| Formula | Case | Method | Result |
|---|---|---|---|
| fourth transition state in the aqueous cleavage of the Si-O bond of Si(OH)F2-OSiH3 (a cluster model of SiO2) by acid hydrolysis with H3O⁺ | 2 further explicit waters, etchant at 1 mol/L, associative path; at this point: Si-O breaks | B3LYP-D4/C-PCM | interatomic distance r(Si-O) for the bond to the departing group 2.277 Å; absolute value of the imaginary frequency 110 cm⁻¹ |
| first transition state in the aqueous cleavage of the Si-O bond of Si(OH)3-OH by OH⁻ | 1 further explicit water, etchant at 1 mol/L, associative path; at this point: Si-O forms and H transfer | B3LYP-D4/C-PCM | interatomic distance r(Si-O) for the bond to the departing group 1.661 Å; absolute value of the imaginary frequency 217 cm⁻¹; r(Si–O, forming) 2.358 Å; angle between the forming bond and the leaving-group bond 77 deg |
| intermediate in the aqueous cleavage of the Si-O bond of Si(CH3)2(OH)-OSiH3 (a cluster model of a low-k organosilicate) by HO2⁻ (keeping its O-O bond) | 3 further explicit waters, etchant at 1 mol/L, associative path; at this point: adduct | B3LYP-D4/C-PCM | interatomic distance r(Si-O) for the bond to the departing group 1.821 Å |
| IM2 in aqueous acid hydrolysis (H₃O⁺) of the Si–O bond of the SiO₂ model cluster Si(OH)F₂–OSiH₃ | 1 further explicit water, etchant at 1 mol/L, associative path; at this point: adduct | B3LYP-D4/C-PCM | interatomic distance r(Si-O) for the bond to the departing group 1.873 Å |
| first intermediate in the aqueous cleavage of the Si-O bond of Si-OH at a corner of the cube Si8O12, whose other corners bear H (a cluster model of SiO2) by HF | 3 further explicit waters, etchant at 1 mol/L, associative path; at this point: adduct | B3LYP-D4/C-PCM | interatomic distance r(Si-O) for the bond to the departing group 1.697 Å; Si–F distance to the incoming group 1.727 Å; bond angle between the newly attached and departing groups 87 deg |
| the second transition state in the aqueous cleavage of the Si-O bond of Si(OH)3-OGe(OH)3 (a cluster model of SiGe's oxide) by HO2⁻ (keeping its O-O bond) | 3 further explicit waters, etchant at 1 mol/L, associative path; at this point: Si-O breaks | B3LYP-D4/C-PCM | interatomic distance r(Si-O) for the bond to the departing group 2.312 Å; absolute value of the imaginary frequency 181 cm⁻¹ |
| first intermediate in the aqueous cleavage of the Si-O bond of Si(OH)2F-OH by water (helped by H3PO4) | 3 further explicit waters, etchant at 1 mol/L, associative path; at this point: adduct | B3LYP-D4/C-PCM | interatomic distance r(Si-O) for the bond to the departing group 1.656 Å |